Relaxed structures from a DFT study of an adlayer of CO on Si/Ti-terminated Ti5Si3(0001)

They can include metastable forms and reference structures, such as a clean host or a free molecule. Learned potentials proposed many of the starting structures, and made any amorphous part.

A slab (C10O10Si36Ti54, net moment 1.3 μB), relaxed in rev-vdW-DF2 with the first 48 atoms held:
110
Lattice="12.894 0 0 -6.447 11.1665 0 0 0 25" pbc="T T F"
Si 6.447 0.807 6
Si 2.525 1.458 6
Si 10.369 1.458 6
Ti 0 1.858 6
Ti 4.838 2.793 6
Ti 8.056 2.793 6
Si 0 4.529 6
Si 3.922 5.18 6
Si 8.972 5.18 6
Ti 6.447 5.58 6
Ti -1.609 6.515 6
Ti 1.609 6.515 6
Si 6.447 8.251 6
Si -2.525 8.902 6
Si 2.525 8.902 6
Ti 0 9.303 6
Ti -4.838 10.237 6
Ti 4.838 10.237 6
Ti 4.298 0 7.276
Ti 8.596 0 7.276
Ti -2.149 3.722 7.276
Ti 2.149 3.722 7.276
Ti -4.298 7.444 7.276
Ti 4.298 7.444 7.276
Ti 1.609 0.929 8.552
Ti 11.285 0.929 8.552
Ti 6.447 1.864 8.552
Si 3.922 2.264 8.552
Si 8.972 2.264 8.552
Si 0 2.915 8.552
Ti 4.838 4.651 8.552
Ti 8.056 4.651 8.552
Ti 0 5.586 8.552
Si -2.525 5.987 8.552
Si 2.525 5.987 8.552
Si 6.447 6.637 8.552
Ti -1.609 8.373 8.552
Ti 1.609 8.373 8.552
Ti 6.447 9.308 8.552
Si -3.922 9.709 8.552
Si 3.922 9.709 8.552
Si 0 10.36 8.552
Ti 4.298 0 9.829
Ti 8.596 0 9.829
Ti -2.149 3.722 9.829
Ti 2.149 3.722 9.829
Ti -4.298 7.444 9.829
Ti 4.298 7.444 9.829
Ti -0.007 1.807 11.011
Ti 4.902 2.822 11.049
Ti 7.963 2.822 11.046
Ti 6.431 5.496 11.028
Ti -1.53 6.56 11.033
Ti -4.878 10.23 11.026
Ti 4.905 10.254 11.039
Si 2.53 1.453 11.062
Si 10.343 1.479 11.088
Si 3.853 5.196 11.134
Si 9.011 5.185 11.066
Ti 1.564 6.544 11.116
Ti 0.015 9.239 11.056
Si 6.437 0.719 11.228
Si -0.009 4.438 11.227
Si 6.468 8.166 11.235
Si -2.596 8.942 11.189
Si 2.614 8.954 11.208
C 6.431 3.695 12.157
C -0.013 7.442 12.157
Ti 4.21 0.106 12.533
Ti 8.655 0.08 12.516
Ti 2.253 3.617 12.519
Ti 10.622 3.755 12.531
Ti -4.158 7.279 12.532
Ti 4.266 7.374 12.523
Ti 1.428 0.836 13.43
Si -0.026 3.075 13.367
Si 6.465 6.734 13.445
Ti 11.38 0.903 13.473
Ti 5.005 4.508 13.541
Ti 7.828 4.507 13.54
Ti -1.415 8.272 13.538
Si -3.858 9.604 13.505
Si 3.886 9.641 13.501
Si -0.009 10.52 13.473
Ti 6.415 2.017 13.636
Ti 0.015 5.771 13.616
Si 2.583 5.883 13.646
Ti 1.43 8.303 13.625
Ti 6.484 9.324 13.721
Si 9.071 2.195 13.928
Si 3.778 2.171 14.02
Si -2.662 5.836 14.035
O 6.423 3.88 14.665
O -0.129 7.508 14.663
C 6.385 10.972 14.703
O -0.038 1.002 15.149
C 0.501 4.982 15.54
C 7.176 8.449 15.485
C 1.881 9.208 15.533
C 6.383 1.214 15.596
C 9.511 1.967 15.702
C 3.277 1.92 15.776
C -2.739 5.603 15.852
O 7.553 8.028 16.49
O 0.765 4.596 16.589
O 2.055 9.683 16.562
O 6.357 0.823 16.678
O 9.763 1.845 16.825
O 2.977 1.776 16.882
O -2.708 5.433 16.995

A slab (C10O10Si36Ti54, net moment 1.2 μB), relaxed in rev-vdW-DF2 with the first 48 atoms held:
110
Lattice="12.894 0 0 -6.447 11.1665 0 0 0 25" pbc="T T F"
Si 6.447 0.807 6
Si 2.525 1.458 6
Si 10.369 1.458 6
Ti 0 1.858 6
Ti 4.838 2.793 6
Ti 8.056 2.793 6
Si 0 4.529 6
Si 3.922 5.18 6
Si 8.972 5.18 6
Ti 6.447 5.58 6
Ti -1.609 6.515 6
Ti 1.609 6.515 6
Si 6.447 8.251 6
Si -2.525 8.902 6
Si 2.525 8.902 6
Ti 0 9.303 6
Ti -4.838 10.237 6
Ti 4.838 10.237 6
Ti 4.298 0 7.276
Ti 8.596 0 7.276
Ti -2.149 3.722 7.276
Ti 2.149 3.722 7.276
Ti -4.298 7.444 7.276
Ti 4.298 7.444 7.276
Ti 1.609 0.929 8.552
Ti 11.285 0.929 8.552
Ti 6.447 1.864 8.552
Si 3.922 2.264 8.552
Si 8.972 2.264 8.552
Si 0 2.915 8.552
Ti 4.838 4.651 8.552
Ti 8.056 4.651 8.552
Ti 0 5.586 8.552
Si -2.525 5.987 8.552
Si 2.525 5.987 8.552
Si 6.447 6.637 8.552
Ti -1.609 8.373 8.552
Ti 1.609 8.373 8.552
Ti 6.447 9.308 8.552
Si -3.922 9.709 8.552
Si 3.922 9.709 8.552
Si 0 10.36 8.552
Ti 4.298 0 9.829
Ti 8.596 0 9.829
Ti -2.149 3.722 9.829
Ti 2.149 3.722 9.829
Ti -4.298 7.444 9.829
Ti 4.298 7.444 9.829
Ti 4.852 2.811 11.023
Ti 8.027 2.819 11.038
Ti 6.433 5.52 11.04
Ti -1.595 6.534 11.04
Ti 1.576 6.541 11.005
Ti -0.007 9.282 11.044
Si 6.442 0.785 11.111
Si 2.572 1.485 11.103
Ti -0.014 1.786 11.135
Si -0.005 4.498 11.129
Si 8.998 5.201 11.105
Si 2.552 8.929 11.126
Ti -4.915 10.272 11.084
Ti 4.891 10.275 11.133
Si 10.286 1.511 11.173
Si 3.868 5.194 11.167
Si 6.448 8.157 11.169
Si -2.571 8.931 11.172
C 6.428 11.162 12.208
Ti 8.556 0.007 12.478
Ti 4.288 0.062 12.496
Ti 2.131 3.669 12.478
Ti -2.179 3.772 12.493
Ti 4.267 7.433 12.488
Ti 8.602 7.402 12.532
Ti 6.452 1.995 13.497
Si -0.006 3.043 13.544
Si 2.531 5.937 13.487
Si 6.415 6.687 13.53
Si 3.813 9.651 13.522
Ti 1.437 0.806 13.634
Si 8.995 2.24 13.569
Si 3.94 2.299 13.611
Ti 8.087 4.631 13.6
Ti 0.01 5.723 13.579
Ti -1.502 8.351 13.572
Ti 1.531 8.379 13.592
Si -3.789 9.634 13.56
Si -0.036 10.426 13.588
Ti 4.853 4.656 13.742
Si -2.508 6.006 13.675
Ti 6.412 9.497 13.657
Ti 11.395 0.869 13.787
O -6.365 11.127 14.73
C 6.437 4.583 14.924
C 0.603 7.022 14.938
C 10.215 0.105 15.354
C 11.557 2.232 15.386
C 3.849 4.363 15.546
C 5.717 8.655 15.528
C -1.695 9.187 15.507
C 2.393 1.002 15.589
C 6.675 1.579 15.579
O 7.476 4.627 15.608
O 1.205 7.907 15.585
O 3.221 10.994 16.335
O -1.336 2.815 16.385
O 5.337 8.283 16.544
O 2.831 1.037 16.646
O 3.361 4.208 16.577
O -1.782 9.631 16.565
O 6.79 1.364 16.697

A slab (C10O10Si36Ti54, net moment 1.2 μB), relaxed in rev-vdW-DF2 with the first 48 atoms held:
110
Lattice="12.894 0 0 -6.447 11.1665 0 0 0 25" pbc="T T F"
Si 6.447 0.807 6
Si 2.525 1.458 6
Si 10.369 1.458 6
Ti 0 1.858 6
Ti 4.838 2.793 6
Ti 8.056 2.793 6
Si 0 4.529 6
Si 3.922 5.18 6
Si 8.972 5.18 6
Ti 6.447 5.58 6
Ti -1.609 6.515 6
Ti 1.609 6.515 6
Si 6.447 8.251 6
Si -2.525 8.902 6
Si 2.525 8.902 6
Ti 0 9.303 6
Ti -4.838 10.237 6
Ti 4.838 10.237 6
Ti 4.298 0 7.276
Ti 8.596 0 7.276
Ti -2.149 3.722 7.276
Ti 2.149 3.722 7.276
Ti -4.298 7.444 7.276
Ti 4.298 7.444 7.276
Ti 1.609 0.929 8.552
Ti 11.285 0.929 8.552
Ti 6.447 1.864 8.552
Si 3.922 2.264 8.552
Si 8.972 2.264 8.552
Si 0 2.915 8.552
Ti 4.838 4.651 8.552
Ti 8.056 4.651 8.552
Ti 0 5.586 8.552
Si -2.525 5.987 8.552
Si 2.525 5.987 8.552
Si 6.447 6.637 8.552
Ti -1.609 8.373 8.552
Ti 1.609 8.373 8.552
Ti 6.447 9.308 8.552
Si -3.922 9.709 8.552
Si 3.922 9.709 8.552
Si 0 10.36 8.552
Ti 4.298 0 9.829
Ti 8.596 0 9.829
Ti -2.149 3.722 9.829
Ti 2.149 3.722 9.829
Ti -4.298 7.444 9.829
Ti 4.298 7.444 9.829
Ti -0.021 1.817 11.02
Ti 7.991 2.801 11.023
Si 8.982 5.176 11.03
Ti 6.436 5.52 10.961
Ti -4.869 10.229 11.015
Ti 4.884 10.275 11.028
Si 10.308 1.511 11.136
Ti 4.845 2.799 11.07
Ti -1.543 6.547 11.081
Ti 1.552 6.551 11.077
Ti 0.017 9.229 11.075
Si 6.433 0.761 11.16
Si 2.539 1.446 11.155
Si -0.013 4.441 11.203
Si 3.889 5.2 11.178
Si 6.45 8.179 11.202
Si -2.578 8.925 11.158
Si 2.609 8.946 11.165
C -0.027 7.444 12.166
Ti 8.607 0.003 12.498
Ti 2.194 3.667 12.499
Ti -4.153 7.3 12.482
Ti -2.167 11.137 12.495
Ti 10.64 3.871 12.554
Ti 4.286 7.431 12.629
Si 6.519 6.637 13.338
Si -0.037 3.051 13.388
Ti 7.96 4.615 13.445
Ti 11.333 0.962 13.49
Si 8.986 2.225 13.534
Si 2.541 5.885 13.457
Si -3.92 9.644 13.477
Si 3.913 9.738 13.529
Ti 0.021 5.766 13.611
Ti -1.425 8.259 13.641
Ti 1.426 8.313 13.629
Si -0.001 10.448 13.558
Ti 1.495 0.881 13.653
Ti 6.406 1.904 13.692
Si 3.872 2.184 13.657
Ti 4.97 4.529 13.661
Ti 6.467 9.309 13.694
Si -2.647 5.895 14.064
C 4.472 6.528 14.39
O 0.033 7.469 14.66
C 6.225 10.909 14.733
C 6.871 3.433 14.866
O -0.309 0.897 15.239
C 2.563 0.425 15.41
O 4.634 5.739 15.357
C -2.559 7.102 15.4
C 7.009 8.391 15.508
C 6.174 1.071 15.587
O 7.389 4.309 15.557
C 0.481 4.972 15.57
C 1.888 9.219 15.551
O -2.27 8.151 15.89
O 3.067 0.199 16.422
O 7.306 7.968 16.533
O 0.743 4.605 16.622
O 2.043 9.685 16.586
O 6.085 0.688 16.668

A slab (C10O10Si36Ti54, net moment 1.2 μB), relaxed in rev-vdW-DF2 with the first 48 atoms held:
110
Lattice="12.894 0 0 -6.447 11.1665 0 0 0 25" pbc="T T F"
Si 6.447 0.807 6
Si 2.525 1.458 6
Si 10.369 1.458 6
Ti 0 1.858 6
Ti 4.838 2.793 6
Ti 8.056 2.793 6
Si 0 4.529 6
Si 3.922 5.18 6
Si 8.972 5.18 6
Ti 6.447 5.58 6
Ti -1.609 6.515 6
Ti 1.609 6.515 6
Si 6.447 8.251 6
Si -2.525 8.902 6
Si 2.525 8.902 6
Ti 0 9.303 6
Ti -4.838 10.237 6
Ti 4.838 10.237 6
Ti 4.298 0 7.276
Ti 8.596 0 7.276
Ti -2.149 3.722 7.276
Ti 2.149 3.722 7.276
Ti -4.298 7.444 7.276
Ti 4.298 7.444 7.276
Ti 1.609 0.929 8.552
Ti 11.285 0.929 8.552
Ti 6.447 1.864 8.552
Si 3.922 2.264 8.552
Si 8.972 2.264 8.552
Si 0 2.915 8.552
Ti 4.838 4.651 8.552
Ti 8.056 4.651 8.552
Ti 0 5.586 8.552
Si -2.525 5.987 8.552
Si 2.525 5.987 8.552
Si 6.447 6.637 8.552
Ti -1.609 8.373 8.552
Ti 1.609 8.373 8.552
Ti 6.447 9.308 8.552
Si -3.922 9.709 8.552
Si 3.922 9.709 8.552
Si 0 10.36 8.552
Ti 4.298 0 9.829
Ti 8.596 0 9.829
Ti -2.149 3.722 9.829
Ti 2.149 3.722 9.829
Ti -4.298 7.444 9.829
Ti 4.298 7.444 9.829
Si 10.349 1.451 11.04
Ti 0.009 1.83 11.016
Ti 4.9 2.829 11.049
Ti 6.445 5.522 11.043
Ti -1.566 6.523 11.018
Ti 1.56 6.553 11.028
Ti -0.007 9.286 11.028
Ti 4.887 10.243 11.029
Ti -4.875 10.254 11.007
Si 6.475 0.755 11.14
Ti 7.995 2.846 11.08
Si 3.828 5.215 11.142
Si 2.564 8.953 11.148
Si 2.571 1.48 11.163
Si -0.007 4.47 11.223
Si 9.043 5.218 11.184
Si 6.461 8.206 11.197
Si -2.572 8.898 11.169
C 6.466 3.72 12.172
Ti -2.057 11.137 12.432
Ti 10.641 3.576 12.504
Ti 4.29 7.45 12.472
Ti 8.621 0.136 12.552
Ti 2.154 3.697 12.656
Ti 8.573 7.418 12.664
Ti 11.341 0.828 13.414
Si 2.609 5.985 13.4
Si 6.37 6.708 13.428
Si 3.803 9.664 13.444
Si -3.863 9.766 13.411
Si 3.885 2.131 13.48
Si -0.056 2.935 13.493
Ti 5.024 4.504 13.523
Si -2.503 5.902 13.47
Ti 1.561 8.274 13.503
Ti 1.557 0.852 13.634
Ti 6.425 2.035 13.602
Si 0.04 10.377 13.551
Ti 7.877 4.487 13.662
Ti 0.004 5.636 13.68
Ti -1.56 8.342 13.668
Ti 6.397 9.441 13.726
Si 9.057 2.166 14.012
C 7.876 7.998 14.437
C 0.085 0.288 14.738
C 2.259 3.831 14.694
O 6.288 3.83 14.68
C -0.126 7.671 14.746
O 0.895 7.186 15.296
O 5.524 10.942 15.286
C 8.938 3.337 15.388
C -0.867 4.857 15.425
O 7.3 8.513 15.42
C 2.553 0.729 15.452
C 6.176 1.269 15.604
C -2.33 8.752 15.582
O 8.606 4.405 15.829
O 2.332 3.895 15.865
O -1.275 4.475 16.434
O 3.005 0.633 16.507
O 6.052 0.926 16.688
O -2.649 8.925 16.67

A slab (C10O10Si36Ti54, net moment 1.1 μB), relaxed in rev-vdW-DF2 with the first 48 atoms held:
110
Lattice="12.894 0 0 -6.447 11.1665 0 0 0 25" pbc="T T F"
Si 6.447 0.807 6
Si 2.525 1.458 6
Si 10.369 1.458 6
Ti 0 1.858 6
Ti 4.838 2.793 6
Ti 8.056 2.793 6
Si 0 4.529 6
Si 3.922 5.18 6
Si 8.972 5.18 6
Ti 6.447 5.58 6
Ti -1.609 6.515 6
Ti 1.609 6.515 6
Si 6.447 8.251 6
Si -2.525 8.902 6
Si 2.525 8.902 6
Ti 0 9.303 6
Ti -4.838 10.237 6
Ti 4.838 10.237 6
Ti 4.298 0 7.276
Ti 8.596 0 7.276
Ti -2.149 3.722 7.276
Ti 2.149 3.722 7.276
Ti -4.298 7.444 7.276
Ti 4.298 7.444 7.276
Ti 1.609 0.929 8.552
Ti 11.285 0.929 8.552
Ti 6.447 1.864 8.552
Si 3.922 2.264 8.552
Si 8.972 2.264 8.552
Si 0 2.915 8.552
Ti 4.838 4.651 8.552
Ti 8.056 4.651 8.552
Ti 0 5.586 8.552
Si -2.525 5.987 8.552
Si 2.525 5.987 8.552
Si 6.447 6.637 8.552
Ti -1.609 8.373 8.552
Ti 1.609 8.373 8.552
Ti 6.447 9.308 8.552
Si -3.922 9.709 8.552
Si 3.922 9.709 8.552
Si 0 10.36 8.552
Ti 4.298 0 9.829
Ti 8.596 0 9.829
Ti -2.149 3.722 9.829
Ti 2.149 3.722 9.829
Ti -4.298 7.444 9.829
Ti 4.298 7.444 9.829
Si 10.334 1.464 11.05
Ti 6.447 5.511 11.046
Ti -1.546 6.51 11.014
Ti 1.562 6.531 11.022
Ti 0.014 9.261 10.982
Ti 4.947 10.271 11.037
Ti 0.023 1.785 11.059
Ti 4.9 2.822 11.073
Ti 7.993 2.833 11.1
Si -2.527 8.889 11.063
Si 2.556 8.928 11.093
Ti -4.877 10.258 11.11
Si 6.456 0.708 11.221
Si 2.606 1.488 11.197
Si -0.008 4.455 11.2
Si 3.84 5.232 11.164
Si 9.044 5.233 11.208
Si 6.458 8.158 11.223
C 6.462 3.73 12.177
C -6.417 11.162 12.169
Ti 8.707 0.067 12.527
Ti 10.652 3.587 12.491
Ti 2.155 3.715 12.529
Ti 4.26 7.508 12.528
Ti -4.21 7.562 12.544
Ti -2.212 11.019 12.499
Si 0.058 10.436 13.422
Ti 11.496 0.824 13.515
Si 3.825 2.144 13.483
Si -0.023 3.075 13.532
Si -2.535 5.91 13.466
Si 6.467 6.796 13.471
Ti -1.509 8.279 13.549
Ti 1.474 8.271 13.503
Ti 1.442 0.798 13.648
Ti 6.406 2.014 13.603
Ti 5.022 4.539 13.555
Ti 0 5.679 13.583
Si 2.572 5.955 13.588
Ti 6.423 9.474 13.607
Ti 7.876 4.52 13.652
Si 3.761 9.631 13.902
Si 9.049 2.145 13.975
Si -3.833 9.623 13.992
O 12.746 0.106 14.66
O 6.322 3.798 14.659
C 0.11 8.098 14.914
C 8.989 3.327 15.34
C -3.952 10.763 15.421
C 5.887 1.207 15.524
C -0.727 5.075 15.477
O -0.947 8.205 15.568
C 6.409 8.627 15.563
C 3.438 9.58 15.718
O 8.662 4.378 15.823
O 2.174 0.661 15.863
O -1.103 4.767 16.52
O 4.412 5.27 16.461
O 5.59 0.825 16.564
O 6.396 8.224 16.639
O 3.278 9.583 16.862
C 4.388 5.583 17.553

A slab (C12O12Si36Ti54, net moment 1.1 μB), relaxed in rev-vdW-DF2 with the first 48 atoms held:
114
Lattice="12.894 0 0 -6.447 11.1665 0 0 0 25" pbc="T T F"
Si 6.447 0.807 6
Si 2.525 1.458 6
Si 10.369 1.458 6
Ti 0 1.858 6
Ti 4.838 2.793 6
Ti 8.056 2.793 6
Si 0 4.529 6
Si 3.922 5.18 6
Si 8.972 5.18 6
Ti 6.447 5.58 6
Ti -1.609 6.515 6
Ti 1.609 6.515 6
Si 6.447 8.251 6
Si -2.525 8.902 6
Si 2.525 8.902 6
Ti 0 9.303 6
Ti -4.838 10.237 6
Ti 4.838 10.237 6
Ti 4.298 0 7.276
Ti 8.596 0 7.276
Ti -2.149 3.722 7.276
Ti 2.149 3.722 7.276
Ti -4.298 7.444 7.276
Ti 4.298 7.444 7.276
Ti 1.609 0.929 8.552
Ti 11.285 0.929 8.552
Ti 6.447 1.864 8.552
Si 3.922 2.264 8.552
Si 8.972 2.264 8.552
Si 0 2.915 8.552
Ti 4.838 4.651 8.552
Ti 8.056 4.651 8.552
Ti 0 5.586 8.552
Si -2.525 5.987 8.552
Si 2.525 5.987 8.552
Si 6.447 6.637 8.552
Ti -1.609 8.373 8.552
Ti 1.609 8.373 8.552
Ti 6.447 9.308 8.552
Si -3.922 9.709 8.552
Si 3.922 9.709 8.552
Si 0 10.36 8.552
Ti 4.298 0 9.829
Ti 8.596 0 9.829
Ti -2.149 3.722 9.829
Ti 2.149 3.722 9.829
Ti -4.298 7.444 9.829
Ti 4.298 7.444 9.829
Ti -0.007 1.785 11.031
Ti 6.431 5.514 11.046
Ti -1.524 6.537 11.046
Ti -4.928 10.258 11.036
Si 2.565 1.458 11.069
Si 10.308 1.487 11.11
Ti 4.891 2.818 11.101
Ti 7.956 2.822 11.055
Si 9.019 5.209 11.097
Ti 1.542 6.526 11.077
Si -2.574 8.934 11.092
Si 2.578 8.928 11.102
Ti 0.008 9.227 11.051
Ti 4.912 10.26 11.065
Si 6.443 0.7 11.238
Si -0.003 4.412 11.215
Si 3.851 5.222 11.193
Si 6.454 8.147 11.229
C 6.446 11.155 12.141
C 6.422 3.726 12.165
C -0.003 7.437 12.152
Ti 4.193 0.02 12.536
Ti 2.228 3.59 12.483
Ti 10.677 3.729 12.517
Ti -4.213 7.449 12.524
Ti 4.246 7.501 12.522
Ti 2.228 11.127 12.522
Si -0.007 10.518 13.443
Ti 1.402 0.802 13.526
Ti 11.492 0.827 13.512
Si -0.005 3.074 13.451
Ti 7.842 4.555 13.514
Si 2.586 5.88 13.481
Si 6.445 6.802 13.469
Ti -1.401 8.27 13.504
Ti 6.463 2.019 13.597
Ti 4.997 4.521 13.646
Ti -0.005 5.732 13.584
Ti 1.453 8.199 13.649
Ti 6.48 9.466 13.593
Si 9.123 2.14 13.838
Si 3.837 2.142 13.929
Si -2.7 5.863 13.884
Si -3.793 9.608 13.909
Si 3.791 9.628 13.919
O -0.015 0.155 14.641
O 6.58 3.816 14.651
O -0.182 7.519 14.67
C 3.909 3.279 15.352
C 6.462 1.155 15.541
C 0.488 4.91 15.486
C 2.282 7.614 15.523
C 6.53 8.608 15.53
C 9.365 2.278 15.657
C -2.656 5.894 15.72
C -3.423 9.512 15.717
C 3.802 10.051 15.71
O 4.22 4.331 15.836
O 0.767 4.524 16.533
O 6.458 0.741 16.614
O 2.636 7.274 16.566
O 6.564 8.2 16.605
O 9.518 2.43 16.793
O 3.84 10.401 16.811
O -2.603 5.921 16.874
O -3.217 9.472 16.853

A slab (C12O12Si36Ti54, net moment 1 μB), relaxed in rev-vdW-DF2 with the first 48 atoms held:
114
Lattice="12.894 0 0 -6.447 11.1665 0 0 0 25" pbc="T T F"
Si 6.447 0.807 6
Si 2.525 1.458 6
Si 10.369 1.458 6
Ti 0 1.858 6
Ti 4.838 2.793 6
Ti 8.056 2.793 6
Si 0 4.529 6
Si 3.922 5.18 6
Si 8.972 5.18 6
Ti 6.447 5.58 6
Ti -1.609 6.515 6
Ti 1.609 6.515 6
Si 6.447 8.251 6
Si -2.525 8.902 6
Si 2.525 8.902 6
Ti 0 9.303 6
Ti -4.838 10.237 6
Ti 4.838 10.237 6
Ti 4.298 0 7.276
Ti 8.596 0 7.276
Ti -2.149 3.722 7.276
Ti 2.149 3.722 7.276
Ti -4.298 7.444 7.276
Ti 4.298 7.444 7.276
Ti 1.609 0.929 8.552
Ti 11.285 0.929 8.552
Ti 6.447 1.864 8.552
Si 3.922 2.264 8.552
Si 8.972 2.264 8.552
Si 0 2.915 8.552
Ti 4.838 4.651 8.552
Ti 8.056 4.651 8.552
Ti 0 5.586 8.552
Si -2.525 5.987 8.552
Si 2.525 5.987 8.552
Si 6.447 6.637 8.552
Ti -1.609 8.373 8.552
Ti 1.609 8.373 8.552
Ti 6.447 9.308 8.552
Si -3.922 9.709 8.552
Si 3.922 9.709 8.552
Si 0 10.36 8.552
Ti 4.298 0 9.829
Ti 8.596 0 9.829
Ti -2.149 3.722 9.829
Ti 2.149 3.722 9.829
Ti -4.298 7.444 9.829
Ti 4.298 7.444 9.829
Ti 0.007 1.789 11.035
Ti 6.433 5.518 11.033
Ti -1.517 6.533 11.041
Ti 0.018 9.209 11.049
Ti -4.912 10.268 11.046
Si 2.593 1.473 11.15
Si 10.316 1.486 11.108
Ti 4.883 2.805 11.092
Ti 7.961 2.819 11.056
Si 9.018 5.214 11.11
Ti 1.558 6.524 11.103
Si -2.563 8.915 11.051
Si 2.586 8.929 11.103
Ti 4.921 10.267 11.072
Si 6.442 0.685 11.24
Si -0.009 4.416 11.214
Si 3.854 5.221 11.164
Si 6.462 8.155 11.23
C 6.441 3.724 12.157
C 0.007 7.425 12.157
C -6.436 11.162 12.153
Ti 2.189 3.673 12.498
Ti 10.667 3.713 12.52
Ti -4.191 7.5 12.525
Ti 4.253 7.494 12.517
Ti -2.249 11.04 12.525
Ti 2.234 11.13 12.521
Si 6.464 6.811 13.431
Ti 1.424 0.817 13.541
Ti 11.506 0.836 13.526
Si -0.016 3.074 13.465
Ti 7.839 4.543 13.524
Ti -1.395 8.259 13.5
Si 0.012 10.519 13.458
Ti 6.412 2.022 13.598
Si 3.851 2.152 13.605
Ti 5.023 4.511 13.578
Ti -0.004 5.732 13.591
Si 2.61 5.899 13.566
Ti 6.492 9.472 13.603
Ti 1.467 8.204 13.651
Si 9.109 2.139 13.857
Si -2.705 5.866 13.859
Si 3.805 9.631 13.909
Si -3.803 9.608 14.007
O -0.009 0.154 14.651
O 6.488 3.873 14.662
O -0.175 7.534 14.672
C 5.965 1.219 15.513
C 0.425 4.928 15.513
C 6.486 8.601 15.537
C 2.236 7.691 15.565
C 9.094 2.252 15.686
C -2.695 5.815 15.695
C 3.813 10.085 15.69
C -3.431 9.397 15.804
O 5.716 0.826 16.566
O 0.664 4.558 16.575
O 2.543 7.386 16.633
O 6.488 8.179 16.609
O 4.288 4.795 16.657
O 9.058 2.359 16.838
C 3.874 3.745 16.796
O 3.841 10.45 16.787
O -2.662 5.765 16.851
O -3.249 9.266 16.936

A slab (C12O12Si36Ti54, net moment 1.3 μB), relaxed in rev-vdW-DF2 with the first 48 atoms held:
114
Lattice="12.894 0 0 -6.447 11.1665 0 0 0 25" pbc="T T F"
Si 6.447 0.807 6
Si 2.525 1.458 6
Si 10.369 1.458 6
Ti 0 1.858 6
Ti 4.838 2.793 6
Ti 8.056 2.793 6
Si 0 4.529 6
Si 3.922 5.18 6
Si 8.972 5.18 6
Ti 6.447 5.58 6
Ti -1.609 6.515 6
Ti 1.609 6.515 6
Si 6.447 8.251 6
Si -2.525 8.902 6
Si 2.525 8.902 6
Ti 0 9.303 6
Ti -4.838 10.237 6
Ti 4.838 10.237 6
Ti 4.298 0 7.276
Ti 8.596 0 7.276
Ti -2.149 3.722 7.276
Ti 2.149 3.722 7.276
Ti -4.298 7.444 7.276
Ti 4.298 7.444 7.276
Ti 1.609 0.929 8.552
Ti 11.285 0.929 8.552
Ti 6.447 1.864 8.552
Si 3.922 2.264 8.552
Si 8.972 2.264 8.552
Si 0 2.915 8.552
Ti 4.838 4.651 8.552
Ti 8.056 4.651 8.552
Ti 0 5.586 8.552
Si -2.525 5.987 8.552
Si 2.525 5.987 8.552
Si 6.447 6.637 8.552
Ti -1.609 8.373 8.552
Ti 1.609 8.373 8.552
Ti 6.447 9.308 8.552
Si -3.922 9.709 8.552
Si 3.922 9.709 8.552
Si 0 10.36 8.552
Ti 4.298 0 9.829
Ti 8.596 0 9.829
Ti -2.149 3.722 9.829
Ti 2.149 3.722 9.829
Ti -4.298 7.444 9.829
Ti 4.298 7.444 9.829
Ti 4.862 2.812 11.035
Ti 8.022 2.813 11.045
Ti 6.443 5.55 11.035
Ti -1.595 6.535 11.033
Ti 1.586 6.528 11.013
Ti -0.01 9.28 11.033
Si 6.437 0.772 11.146
Si 2.583 1.49 11.133
Ti -0.014 1.792 11.127
Si 0.003 4.496 11.113
Si 3.895 5.196 11.126
Si 8.997 5.206 11.146
Si 6.448 8.184 11.133
Si -2.573 8.93 11.134
Si 2.555 8.915 11.113
Ti -4.908 10.278 11.099
Ti 4.888 10.283 11.127
Si 10.276 1.511 11.202
C 12.87 0.014 12.218
Ti 4.282 0.015 12.509
Ti 2.177 3.724 12.479
Ti -2.143 3.778 12.48
Ti 4.31 7.42 12.479
Ti 8.575 7.451 12.509
Ti 2.104 11.133 12.48
Si 9.065 2.211 13.442
Si 0.023 3.072 13.537
Ti 0 5.7 13.497
Ti -1.52 8.321 13.519
Ti 1.51 8.316 13.497
Si 3.798 9.611 13.537
Ti 1.419 0.856 13.635
Si 3.916 2.269 13.573
Si -2.532 5.996 13.627
Si 2.499 6.001 13.56
Si 6.439 6.641 13.573
Ti 6.415 9.509 13.634
Si -3.791 9.633 13.599
Si -0.012 10.361 13.627
Ti 6.46 1.842 13.673
Ti 4.798 4.674 13.684
Ti 8.081 4.651 13.673
Ti 11.4 0.863 13.792
C 6.202 3.862 14.723
O -6.332 11.1 14.737
O 7.183 3.296 15.254
C 10.248 0.084 15.369
C 5.537 1.012 15.361
C 11.498 2.249 15.368
C 8.337 5.865 15.361
C 1.861 1.831 15.526
C 5.795 8.64 15.527
C 4.018 5.137 15.569
C 0.176 5.553 15.591
C 1.717 8.244 15.592
C -1.449 8.274 15.625
O 5.078 0.614 16.347
O 8.452 6.462 16.347
O -1.426 2.849 16.357
O 3.267 10.977 16.358
O 2.012 2.325 16.55
O 3.66 5.349 16.642
O 5.444 8.264 16.552
O 0.283 5.471 16.732
O 1.837 8.196 16.733
O -1.429 8.259 16.774
